Calculated properties

Task: estimate the r2SCAN+rVV10 result for the reaction HfCp(OMe)3 → Hf(C5H5)(OMe)2* + OMe* (HfCp(OMe)3 = (cyclopentadienyl)trimethoxohafnium) at a full inhibitor layer of acetic acid (bound by AcOH → C2H3O2* + ½ H2; 7.6 per nm²), less one molecule per cell, on bare Ru(0001) surface (in-plane cell area 1.57 nm²) (remark: an unconfirmed saddle; the inhibitors move aside, over an unknown barrier).
Answer: Bader charge of the reacting Ru atom at the transition state 0.06 e, Bader charge of the reacting Hf atom at the transition state 2.53 e and Bader charge of the reacting O atom at the transition state -1.12 e